First-principles data

rev-vdW-DF2 gives Bi5SbTe4S5 [Cm] (remark: doubtful: the gap is so narrow that the bands may be inverted) an electron band mass of 0.14 m₀.
DFT-LDA gives Sn6CuAu2Ni3 [P-3m1] (remark: doubtful: it includes the strain energy of another functional's geometry) a ΔE_f of -0.16 eV per atom.
r²SCAN+rVV10 gives Cu_Pt (site 1 of 4) in SnZn2Pt9 [P4/mmm] (on 1 of 18 sublattice sites) an energy of substitution of 0.07 eV.
DD-r²SCANH predicts that Mn_Fe in TaFeMg2O6 [R3] (on 1 of 4 sublattice sites) (remark: not the ground state; doubtful) has a calculated width of the largest electronic gap close to E_F of 2.752 eV.
GGA-PBEsol gives Zn2Au4Ce (1 0 0) [I4/mmm] (film thickness 6.9 Å) a vacuum work function of 4.54 eV.
WC predicts that Zn_Si (site 1 of 2) in coesite (SiO2) (on 1 of 8 sublattice sites) (remark: doubtful: it includes the strain energy of another functional's geometry) has an energy of substitution of 9.01 eV.
HSE12 gives N_i⁰ in Fe3LaGe2 [P63/mmc] (36-atom supercell) a density of states N(E) averaged over approximately E_F ± 0.4 eV of 0.333 states/eV per atom, a spin polarization near the Fermi level of -16.42 % and a largest single-site spin moment (m_max) of 3.163 Bohr magnetons.
MACE-MPA-0 (machine-learned potential) predicts that RhIrBaP2 (1 0 0) [I-4m2] (film thickness 7.8 Å) (remark: doubtful: the cells may differ in a second way, such as a distortion that only some of them made, so their differences needn't come from the stated change) has a surface formation energy of 0.86 J/m².
r²SCAN predicts that S substituting for Se (site 1 of 3) in La3AgSiSe7 [P63] (1 in 28) has a length of lattice vector a of 10.89 Å, a c of 6.081 Å, a d_avg (doped site to nearest atom) of 2.110 Å and a relative change in volume per atom of -0.449 %.
mTASK predicts that Cu_Pd in Zn4PdY [F-43m] (on 1 of 4 sublattice sites) has a density of states N(E) averaged over approximately E_F ± 0.4 eV of 0.433 states/eV per atom.
GGA-PBEsol predicts that GeSi6C (11-20) [R3m] (film thickness 9.2 Å) has a vacuum work function of 4.92 eV.
r²SCAN gives Va_Rh⁰ in PdRhLaSbAs [P4/nmm] (30-atom supercell) a density of states N(E) averaged over approximately E_F ± 0.4 eV of 0.414 states/eV per atom.
r²SCAN gives YZr5Ti6Ir6 [P-1] (close pair) a density of states N(E) averaged over approximately E_F ± 0.4 eV of 0.736 states/eV per atom and a pair interaction energy E_int (negative values indicate attraction) of -0.080 eV.
PET-OMat-S (machine-learned potential) gives AlPtRuTi (1 1 0) [P4mm] (film thickness 8.9 Å) a surface formation energy of 1.56 J/m².
r²SCAN+rVV10 gives CrNa3O4 (1 0 0) [I-42m] (film thickness 10.0 Å) (remark: doubtful: it includes the strain energy of another functional's geometry) a surface formation energy of 0.73 J/m².
EAM (force field) predicts that Mo4WTa [Cmmm] has a Voigt–Reuss–Hill shear modulus of 117.1 GPa, a Hill-averaged Young's modulus of 306.6 GPa, a Hill-averaged Poisson ratio of 0.309, a longitudinal sound velocity v_l (polycrystalline) of 5.731 km/s, an isotropic aggregate V_S of 3.010 km/s and a Debye temperature Θ_D from the average sound velocity of 397.5 K.